## GaAlAsSb [R3m, No. 160]
DFT-PBE results
bulk modulus K: 52 GPa

## HfRuPtSi2 (hafnium ruthenium platinum silicide) [I-4m2, No. 119]
DFT-PBE results
bulk modulus K: 199 GPa

## ordered Cd0.25Zn0.75O [Amm2, No. 38]
MACE-MPA-0 (machine-learned potential) results
bulk modulus K: 114 GPa

## BaHfZn2 intermetallic [P4/mmm, No. 123]
DFT-PBEsol results
bulk modulus K: 57 GPa

## Ti2CrPt intermetallic [Fm-3m, No. 225], lattice parameters set to Ti2MoPt values
PET-OMat-S (machine-learned potential) results
bulk modulus K: 142 GPa

## RhCu3Al8 intermetallic [C2, No. 5]
MACE-MPA-0 (machine-learned potential) results
bulk modulus K: 117 GPa

## InAlO3 (indium aluminum oxide) [R32, No. 155]
SevenNet-0 (machine-learned potential) results
bulk modulus K: 180 GPa

## NdS (neodymium sulfide) [Fm-3m, No. 225]
MACE-MPA-0 (machine-learned potential) results
bulk modulus K: 83 GPa